2-ML-thick Ag film grown pseudomorphically on W(110) | r2SCAN+rVV10 (remark: the added element's arrangement is assumed) | vacuum work function: 4.32 eV
Cu3Ga surface alloy on Cu(100), confined to the top layer | RPBE (remark: the added element's arrangement is assumed) | vacuum work function: 4.32 eV